compound	symmetry	method	electrons per atom (filled shells, F 2p)	band centre from the valence band top (filled shells, F 2p) [eV]
CsHgI2F	P21/m	r2SCAN+rVV10	5.7	-2.53